r²SCAN run on Pt₂CuAl₃ (space group P4̄m2), cadmium-on-aluminum substitution (next to 4 Pt), site fraction 1/12 finished: substitution energy E_sub = 1.42 eV
rVV10 run on Mo₃ReS₆Se₂ (space group Imm2), tantalum-on-molybdenum substitution (next to 6 S), site fraction 1/6 finished: substitution energy E_sub = -1.89 eV
SevenNet-l3i5 (machine-learned potential) run on Pd5Cu2Sb (space group Fmmm), neutral Sb-on-Cu antisite (site 1 of 2), 32-atom cell, from the pure elements finished: formation energy = -0.44 eV
SevenNet-0 (machine-learned potential) run on Nb₅IrRh₄ (space group P4/mmm) finished: enthalpy of formation = -0.40 eV/atom
PET-OMat-S (machine-learned potential) run on LaPt₃Sb (space group I4mm) finished: elastic stiffness constant C44 = 37.86 GPa, Voigt-Reuss-Hill Poisson ratio ν_VRH = 0.371, longitudinal wave speed cL in a polycrystal = 3.570 km s⁻¹, transverse wave speed cT in a polycrystalline solid = 1.619 km s⁻¹, Debye temperature derived from elastic moduli = 195.9 K
HSE06 run on SmBi2O4Br (space group P4/mmm) finished: mean density of states in a window of roughly ±0.4 eV centred on EF = 0.270 states/eV per atom, spin polarization near EF = 100 %, maximum spin magnetic moment on a single atom = 4.973 μ_B
HISS run on EuRu₂P₂ (space group I4/mmm), osmium-on-ruthenium substitution, site fraction 1/10 finished: mean density of states in a window of roughly ±0.4 eV centred on EF = 0.242 states/eV per atom, spin polarization near EF = 13.17 %, net spin magnetic moment per cell = 34.96 μ_B, maximum spin magnetic moment on a single atom = 6.929 μ_B
BEEF-vdW run on AuAgBiSe₃ (space group P2₁/m), neutral vacancy on the silver sublattice, cell size N_atoms = 24 (remark: doubtful: the cells may differ in a second way, such as a distortion that only some of them made, so their differences needn't come from the stated change) finished: mean density of states in a window of roughly ±0.4 eV centred on EF = 0.157 states/eV per atom
SevenNet-0 (machine-learned potential) run on Sc3Ru3BP2 (space group P-62m) (remark: without LO-TO splitting) finished: ω_max(Γ) = 429 cm-1
r²SCAN run on Na₂AcBiSe₄ (space group P2/m), hafnium-on-actinium substitution, site fraction 1/4 finished: substitution energy E_sub = 2.50 eV
PBEsol run on Cd₂ZnS₂Te(112̄0) surface (space group P3m1), 8.3-Å-thick slab finished: calculated band gap = 1.36 eV
HSE06 run on Se (space group Cmcm), (010) surface, 7.8 Å film finished: calculated band gap = 0.00 eV; vs lab value: bulk Se (hexagonal, P3121): band gap = 1.74 eV (300 K)
optB88-vdW run on post-perovskite CaIrO₃ finished: mean density of states in a window of roughly ±0.4 eV centred on EF = 0.548 states/eV per atom, maximum spin magnetic moment on a single atom = 0.000 μ_B
r2SCAN+D3(BJ)-ATM+SOC run on PdAuAl₄(1 0 1) surface (space group P4/mmm), 3.4-Å-thick slab (remark: doubtful: it includes the strain energy of another functional's geometry) finished: surface energy = 1.19 J m-2
r²SCAN run on Zr₂Mo₃WO₁₆ (space group P1) finished: mass density = 5.258 g/cm³, nearest-neighbor distance averaged over all atoms = 1.834 Å, lattice parameter a = 6.991 Å, b = 6.997 Å, cell length c = 7.490 Å, mean nearest-neighbour (NN) distance of molybdenum for a coordination number of 5 = 1.877 Å
PBEsol run on V₂WSi₆(0 0 1) surface (space group C222), 12.7-Å-thick slab finished: mean density of states in a window of roughly ±0.2 eV centred on EF = 0.627 states/eV per atom, spin polarization near EF = -14.90 %, maximum spin magnetic moment on a single atom = 0.655 μ_B
PBEsol run on CuGeO₃, neutral vacancy on the copper sublattice in a sheet, cell size N_atoms = 30 (remark: not the ground state) finished: net spin magnetic moment per cell = 3 μ_B, maximum spin magnetic moment on a single atom = 0.525 μ_B
PBEsol run on Ni3In (space group P63/mmc), (0001) surface, 6.2 Å film finished: surface energy = 1.77 J m-2
HSE06 run on MnAl12 (space group Im-3), Si substituting for Mn, 1 in 4 (remark: doubtful: it includes the strain energy of another functional's geometry) finished: substitution energy E_sub = 1.87 eV
HISS run on LiSb3O4Cl2 (space group Amm2) finished: calculated smallest direct gap = 3.938 eV
LDA run on SrZn₂F₆(0 1 0) surface (space group C2/m), 8.0-Å-thick slab finished: conduction band minimum below the vacuum level = 2.74 eV
r2SCAN+D3(BJ)-ATM run on Sr2Sc2O5 (space group C2/m), neutral O vacancy (4-fold site), 36-atom cell finished: calculated widest band gap in the vicinity of the Fermi level = 2.882 eV, calculated energy gap between occupied and unoccupied states = 0.906 eV
r2SCAN+D3(BJ) run on Zr₄S₇Se (space group Cm), 2D form, 2-layer stack finished: E_vac − E_VBM = 6.61 eV
r²SCAN run on Ag₂CuSbTe₄(1 0 0) surface (space group I4̄2m), 9.3-Å-thick slab finished: surface energy = 0.38 J m-2